Simulation summary

With r2SCAN+rVV10, we obtain for Ga2Si3O7 (space group No. 36) a magnetization M of 0.0 μ_B/atom.

Calculations on Li3Fe2O5 (space group C2/m) with r2SCAN yield a magnetization M of 0.0 μ_B/atom.

With r2SCAN+rVV10, we obtain for LiCu2Al (space group No. 225) a magnetization M of 0.0 μ_B/atom.

Calculations on Li2MgBi (space group Fm-3m) with r2SCAN yield a magnetization M of 0.0 μ_B/atom.

With r2SCAN+rVV10, we obtain for KAuTe2 (space group No. 12) a magnetization M of 0.0 μ_B/atom.

Calculations on ScRuSb (space group No. 62) with r2SCAN+rVV10 yield a magnetization M of 0.0 μ_B/atom.

With r2SCAN, we obtain for LiPt2Cd5 (space group No. 166) a magnetization M of 0.0 μ_B/atom.

With r2SCAN, we obtain for LuRu2P2 (space group I4/mmm) a magnetization M of 0.0 μ_B/atom.